DFT results

amorphous 47.9TiO2-22.7Al2O3-29.4HfO2 (mol%) by r²SCAN+rVV10 (remark: a learned potential made the glass) => mass density 5.16 g cm⁻³
amorphous Sb40S60 by r²SCAN+rVV10 (remark: a learned potential made the glass) => mass density 4.03 g cm⁻³
amorphous Ni71W20Fe9 by r2SCAN (remark: a learned potential made the glass) => mass density 11.740 g cm⁻³, average coordination number 12.27, bond length averaged over all bonds 2.546 Å, E_form 0.134 eV per atom
amorphous Ge48Sb14Te38 by r²SCAN+rVV10 (remark: a learned potential made the glass) => mass density 5.564 g cm⁻³, E-modulus 34.390 GPa, average coordination number 3.143, bond length averaged over all bonds 2.667 Å, E_form 0.093 eV per atom
amorphous 80ZnO·20SnO2 by r²SCAN+rVV10 (remark: a learned potential made the glass) => mass density 5.867 g cm⁻³, E-modulus 99.048 GPa, average coordination number of the cations 4.515, bond length averaged over all bonds 2.004 Å, E_form -1.606 eV per atom
amorphous 63.9Al2O3-36.1MgO (mol%) by r²SCAN+rVV10 (remark: a learned potential made the glass) => mass density 3.07 g cm⁻³
amorphous 70.9In2O3-29.1HfO2 (mol%) by r²SCAN+rVV10 (remark: a learned potential made the glass) => mass density 7.277 g cm⁻³, E-modulus 113.539 GPa, average coordination number of the cations 5.753, bond length averaged over all bonds 2.150 Å, E_form -2.146 eV per atom
amorphous Al0.63Si0.37O1.225N0.306 by a learned potential => mass density 2.801 g cm⁻³, number of atoms per unit volume 83.276 atoms/nm³, average coordination number of the cations 4.215
amorphous 75.8SiO2-16.8Al2O3-7.5B2O3 (mol%) by r²SCAN+rVV10 (remark: a learned potential made the glass) => mass density 2.29 g cm⁻³
amorphous As41Ge24Te27Se8 by r²SCAN+rVV10 (remark: a learned potential made the glass) => mass density 5.02 g cm⁻³
amorphous 39.9Al2O3-35SiO2-25.2MgO (mol%) by r²SCAN+rVV10 (remark: a learned potential made the glass) => mass density 2.93 g cm⁻³
amorphous Ge9Te63Se28 by r²SCAN+rVV10 (remark: a learned potential made the glass) => mass density 5.268 g cm⁻³, E-modulus 18.262 GPa, average coordination number 2.308, bond length averaged over all bonds 2.655 Å, E_form 0.043 eV per atom